DFT results

formula & symmetry & system & method & result \\
\hline
hexagonal Sb2Te & P-3m1 & - & optB88-vdW & density of states within about 0.4 eV of the Fermi level 0.152 states/eV per atom \\
hexagonal HfV$_6$Sn$_6$ & P6/mmm, hexagonal & (10-11) surface, film thickness 12.4 Å & optB88-vdW & work function 4.49 eV \\